DFT results

Compound	Symmetry	Theory	Result
Fe3Ag2O2F7	Ima2, no. 46	r2SCAN+U	density 5.11 g/cm^3; energy relative to competing phases 31 meV per atom
CrMgN2	P63/mmc, no. 194	r²SCAN	density 5.00 g/cm^3; energy relative to competing phases 54 meV per atom; cohesive energy per atom 4.51 eV per atom